Calculated properties

amorphous In-Zn oxide (In:Zn = 1:5), Zn atom (bonded to 4 O; 3.57 Å from the defect) at an O vacancy (charge 0; the missing O was bonded to 4 Zn; nearest metals Zn at 1.7 Å, Zn at 1.8 Å, Zn at 1.9 Å, Zn at 2.1 Å and Zn at 3.2 Å) by r2SCAN (remark: such values missed their lab check; a learned potential made the glass; it may ionize in a larger cell) -> quadrupole coupling C_Q of ⁶⁷Zn -20.4 MHz, field-gradient asymmetry η 0.46
amorphous Ga-Zn oxide (Ga:Zn = 2:1), Zn atom (bonded to 4 O; 3.72 Å from the defect) at an O vacancy (charge 0; the missing O was bonded to 2 Ga and 1 Zn; nearest metals Ga at 1.5 Å, Ga at 1.7 Å, Zn at 2.6 Å, Zn at 3.2 Å and Ga at 3.6 Å) by HSE06 on r2SCAN geometries (remark: such values missed their lab check; a learned potential made the glass; the sign means little, as η is near 1) -> quadrupole coupling C_Q of ⁶⁷Zn -13.5 MHz